First-principles data

At the DFT (r2SCAN) level, an oxygen self-interstitial complexed with an aluminum atom occupying a gallium lattice site in ZnGaInO4 (P2/m) (Ga and Zn ordered in rows, charge 0, Cs symmetry, atom: the defect's O, with 1 O, 1 Al and 1 In as neighbours) shows a highest local vibrational mode (LVM) frequency with only this atom allowed to move of 722 1/cm, an Einstein-oscillator wavenumber ν̃_E for one atom vibrating along its second-stiffest axis in an otherwise rigid lattice of 604 1/cm and a ν̃_E (softest axis, all other atoms fixed) of 227 1/cm.
At the DFT (r2SCAN) level, interstitial fluorine complexed with a substitutional arsenic dopant in diamond cubic Si (charge 0, C3v symmetry, atom: the defect's F, with 1 Si as neighbours) shows a highest local vibrational mode (LVM) frequency with only this atom allowed to move of 414 1/cm, an Einstein-oscillator wavenumber ν̃_E for one atom vibrating along its second-stiffest axis in an otherwise rigid lattice of 257 1/cm, a ν̃_E (softest axis, all other atoms fixed) of 255 1/cm and an Einstein frequency along the stiffest axis (all other atoms fixed, 64-site supercell) of 413 1/cm.